We ran r²SCAN on intermetallic Ca2FeNi16 (space group R3m) and found that its shear modulus G is 82 GPa and its modulus of elasticity in tension is 209 GPa.

We ran r²SCAN on Sc6CoTe2 (scandium cobalt telluride) (space group P-62m) and found that its atomic volume is 22 Å³/atom.